Simulation summary

Task: estimate the r2SCAN result for Sn substituting for Si at the NiSi(101)/Si(111) interface (1.95×10¹⁴ per cm²) (remark: an idealized interface; this method failed its lab check).
Answer: site energy when replacing silicon in the interior of NiSi, with the main interface site taken as zero 1.06 eV

Q: What does r2SCAN give for an interfacial Al_Ge or Al_Si defect in the Si0.75Ge0.25/Si(001) heterostructure (1.69×10¹⁴ per cm²) (remark: the alloy is an ordered stand-in)?
A: The substitutional impurity energy in the bulk of the silicon, referenced to the principal interfacial site is 0.18 eV, the substitutional dopant energy in the sixth silicon atomic layer from the interface, referenced to the primary interface site is 0.18 eV, the relative energy (Si site in the 3rd Si atomic layer vs. main interface site) is 0.15 eV, the relative energy (Si site in the 2nd Si atomic layer vs. main interface site) is 0.13 eV, the energy difference ΔE for Si-site substitution in the first Si atomic layer, measured from the main interface site is 0.14 eV and the energy of the Si-site substitutional defect in the first atomic layer on the Si0.75Ge0.25 side, relative to the primary interface site is 0.04 eV.